Simulation summary

Mn2P2S3Te3, sheet, +1% biaxial strain in its plane by PBEsol → mean nearest-neighbor separation 2.310 Å, distance between the outermost atomic planes 3.242 Å, minimum first-shell coordination distance d_min of Mn 2.517 Å, d_max from Mn to its first coordination shell 2.808 Å
scandium niobate (ScNbO₄) (P4̄m2) by WC → formation enthalpy -3.05 eV per atom
α-zirconium (P6₃/mmc) by LDA (remark: without LO-TO splitting) → highest optical phonon frequency at Γ 169 cm-1
SiGe (P6₃/mmc) by SevenNet-l3i5 (machine-learned potential) → bulk elastic modulus 88 GPa
GdLuO₃ (P3m1) by PBE → net spin moment 1.40 Bohr magnetons per atom
WMoTe₄ (P6̄m2) by rev-vdW-DF2 (remark: without LO-TO splitting) → highest optical phonon frequency at Γ 282 cm-1
In₃GaSe₃S, freestanding sheet by PBE → effective mass of electrons 0.18 m0
ZrWC (P4₂/mcm) by LDA (remark: doubtful: it includes the strain energy of another functional's geometry) → formation enthalpy 0.02 eV per atom
Nb₃Mn₈Al (P3m1), under biaxial strain of -3% in the (0001) plane by PBE → εzz (z normal to the (0001) plane) 3.247 %
CsCl-type cesium bromide, cell parameters taken from CsCl by PBE → mean nearest-neighbor separation 3.641 Å, average distance from the Br site to its 8 nearest neighbors 3.641 Å
Al₂PSb (R3m), under 4 GPa by r2SCAN (remark: without LO-TO splitting) → highest optical phonon frequency at Γ 446 cm-1
Bi₃InS₃Se₃ (R3m), under biaxial strain of -1% in the (001) plane by PET-MAD-S 1.6+D3(BJ) (machine-learned potential) → energy difference ΔE with respect to the unstrained lattice 1.571 meV atom⁻¹, average in-plane stress (tensile positive) -0.956 GPa
Sn5C3Ge2 (P3m1) by SCAN → formation enthalpy 0.69 eV per atom
CdSnHg₂Se₄ (Pmmm), -4.5% (001) biaxial strain, out-of-plane dimension fixed by PBEsol (remark: doubtful: the k-mesh, or the interpolation on it, may be too coarse) → average DOS within approximately ±0.2 eV of the Fermi level 0.206 states/eV per atom
Re2S3Se (P3m1), on the lattice of W2S3Se by PBE → calculated energy band gap 0.00 eV
rock-salt tantalum carbide, uniaxial [001] strain of +1.5% by PBEsol → min. optical phonon freq. at Γ (imag. as negative) 511.6 cm-1
IrCo₂NiAl₄ (Pmm2) by r2SCAN → net spin moment 0.18 Bohr magnetons per atom
BiSbS₃ (Immm), under 6 GPa by r2SCAN+D3(BJ) → lattice parameter a 4.315 Å, lattice parameter b 5.075 Å, lattice constant c 20.19 Å, theoretical density 6.412 g/cc, mean nearest-neighbor separation 2.617 Å, minimum first-shell coordination distance d_min of S 2.537 Å
rutile tin dioxide, +2.4% (110) biaxial strain, out-of-plane dimension fixed by PBEsol → min. optical phonon freq. at Γ (imag. as negative) 128.8 cm-1
AlInN₂ (R3̄m) by WC (remark: doubtful) → harmonic mean of the directional hole effective masses 0.643 m0
strontium diazenide (SrN₂) (I4/mmm) by PBE → formation enthalpy -0.73 eV per atom
VCuI₂F (P2/m) by r2SCAN (remark: doubtful) → calculated energy band gap 0.16 eV
In₃Al₄P₃As₄ (R3m), uniaxial [0001] strain of -0.8% by PET-OMat-S (machine-learned potential) → energy difference ΔE with respect to the unstrained lattice 0.541 meV atom⁻¹, uniaxial stress (+ tensile, − compressive) -0.888 GPa
Li₂ZrSeO₆ (R3) by HSE06@PBE → calculated minimum direct energy gap 4.415 eV